First-principles data

Compound, System, Functional, Remark, Result
m-hafnium oxide, "lutetium–zirconium defect pair (LuHf–ZrHf), charge +1, spin 1, about C1 symmetry, nucleus: O with 3 Hf at 2.04 to 2.17 Å, 2.61 Å from the atom with the most spin", r2SCAN on HSE06 geometries, in a test radical the isotropic part was over 25% off the all-electron value, ¹⁷O isotropic hyperfine coupling constant -11.4 MHz; A_dip(¹⁷O) (A∥ = A_iso + 2A_dip) -11.2 MHz
α-cristobalite SiO2(101) with 4.9 single silanols per nm², "reaction Sn-O-H* + GaMe3 → Sn-O-GaMe2* + CH4 (next cycle's ligand exchange; following O-H* + SnCl4 → O-SnCl3* + HCl and then O-SnCl3* + H2O → O-SnCl2(OH)* + HCl and then O-SnCl2(OH)* + H2O → O-SnCl(OH)2* + HCl and then O-SnCl(OH)2* + H2O → O-Sn(OH)3* + HCl; the grafted Sn is bonded to one O and one OH of the surface), 1.63 nm² cell", rev-vdW-DF2//r2SCAN+rVV10, r2SCAN+rVV10 missed its lab check on barriers; the starting surface has a lower form, "activation energy from the adsorbed state 0.64 eV; barrier height measured from the separated reactants -0.17 eV; reverse barrier from the adsorbed products 1.60 eV; overall barrier E_b (biggest climb from any state to a downstream state, up to and including desorption) 0.64 eV"